[r²SCAN+rVV10] 2H-WSe2 (P63/mmc) with a substitutional Cl_Se density of 6.7×10²⁰ cm⁻³ (2.08% of the Se sublattice), charge-neutral periodic doped supercell of the layered bulk, at the pristine r2SCAN+rVV10 lattice parameters (remark: not checked against measurements; rough, as the carriers share unlike valleys): mean stress-free linear lattice strain = -0.149 %, relative c-axis expansion expected on cell optimization = -0.142 %, lattice strain perpendicular to the c axis upon cell relaxation = -0.153 %, ratio of linear lattice strain to dopant concentration, ε/N = -2.22 Å^3, calculated Eg(strained) − Eg(unstrained) for the dopant-induced lattice strain alone = -0.005 eV
[r²SCAN+rVV10] 2H-WSe2 (P63/mmc) with a substitutional Mo_W density of 6.7×10²⁰ cm⁻³ (4.17% of the W sublattice), charge-neutral periodic doped supercell of the layered bulk, at the pristine r2SCAN+rVV10 lattice parameters (remark: not checked against measurements): mean stress-free linear lattice strain = 0.003 %, relative c-axis expansion expected on cell optimization = -0.013 %, lattice strain perpendicular to the c axis upon cell relaxation = 0.010 %, ratio of linear lattice strain to dopant concentration, ε/N = 0.04 Å^3, calculated Eg(strained) − Eg(unstrained) for the dopant-induced lattice strain alone = -0.001 eV
[r²SCAN] ZnO (space group P6_3mc) doped with 5.9×10²⁰ cm⁻³ of Bi replacing 1.39% of the Zn atoms, periodic charge-neutral doping, pristine r2SCAN lattice constants (remark: not checked against measurements): mean stress-free linear lattice strain = 0.316 %, relative c-axis expansion expected on cell optimization = 0.394 %, lattice strain perpendicular to the c axis upon cell relaxation = 0.277 %, ratio of linear lattice strain to dopant concentration, ε/N = 5.37 Å^3, calculated Eg(strained) − Eg(unstrained) for the dopant-induced lattice strain alone = -0.016 eV
[r²SCAN] In-doped wurtzite CdSe (P6₃mc) with 6.25% of the Cd sites replaced by In (1.1×10²¹ cm⁻³), periodically repeated neutral impurities, r2SCAN+rVV10 lattice of the pure host (remark: not checked against measurements): mean stress-free linear lattice strain = 0.372 %, relative c-axis expansion expected on cell optimization = 0.417 %, lattice strain perpendicular to the c axis upon cell relaxation = 0.349 %, ratio of linear lattice strain to dopant concentration, ε/N = 3.38 Å^3, calculated Eg(strained) − Eg(unstrained) for the dopant-induced lattice strain alone = -0.028 eV